{"formula": "In4 Ir1 Zn1", "sg": "No. 140", "xc": "DFT-r2SCAN", "mean imaginary part of the interband dielectric function from 800 to 2500 nm": 41}
{"formula": "In3 Ni1 Ru2 Sc3", "sg": "No. 189", "xc": "DFT-r2SCAN", "mean imaginary part of the interband dielectric function from 800 to 2500 nm": 46}
{"formula": "Al1 Cu1 Pd1 Zr1", "sg": "No. 187", "xc": "DFT-r2SCAN", "mean imaginary part of the interband dielectric function from 800 to 2500 nm": 28}
{"formula": "Hf2 O1 Zr1", "sg": "No. 52", "xc": "DFT-r2SCAN", "mean imaginary part of the interband dielectric function from 800 to 2500 nm": 24}